LDA run on tetragonal GaIn4Mg5 (space group P4/mmm, #123), neutral Ga vacancy defect, vs. pure elements, 40 atoms/cell (remark: doubtful: it includes the strain energy of another functional's geometry) finished: energy of formation = 0.62 eV